Computed values

Calculations on TaRuPt₂ (space group P4/mmm) with DFT (PBEsol) yield a density of electronic states g(E) within roughly 0.4 eV on either side of the Fermi level of 0.520 states/eV per atom.
Calculations on a neutral missing sulfur atom (Va_S) (next to 2 Sn and 1 V) in VSnS₄ (space group P2/c) (24-atom cell, from the pure elements) with rVV10 (remark: doubtful: this method may have relaxed the cell to another structure than the given one) yield a ΔEf of 0.5 eV.
Calculations on the (11-20) surface plane of YbAgBi (space group P6₃mc) (9.6 Å film) with EV93 (remark: 4f levels left out) yield a valence band maximum below the vacuum level of 3.3 eV.
Calculations on La4AuAg2Ga (space group R-3m) with SG4 (remark: doubtful: it includes the strain energy of another functional's geometry) yield an E_form of -0.4 eV/atom.
Calculations on Sr₁₄CaMg (space group P4/mmm) with mBEEF yield a density of electronic states g(E) within roughly 0.4 eV on either side of the Fermi level of 1.122 states/eV per atom.
Calculations on a neutral In-on-P antisite (site 7 of 7) in In5Al3P7Sb (space group Pm) (32-atom cell) with WC yield a calculated occupied-unoccupied gap of 0.000 eV.
Calculations on TaNb₄ (space group I4/m) with DFT (r2SCAN) yield a density of electronic states g(E) within roughly 0.4 eV on either side of the Fermi level of 1.365 states/eV per atom.
With DFT (PBEsol), we obtain for Ta₄FePt (space group P4/mcc) an E_form of -0.3 eV/atom.